{"formula": "BaSiGe", "sg": "P2/m", "case": "superlattice, 1/1 stacking", "xc": "DFT (LDA)", "density of states N(E) averaged over approximately EF ± 0.4 eV [states/eV per atom]": 0.251}
{"formula": "Pd3CuAgSb", "sg": "Pmma", "case": "2 + 2 superlattice", "xc": "DFT-HSE06", "density of states N(E) averaged over approximately EF ± 0.4 eV [states/eV per atom]": 0.337}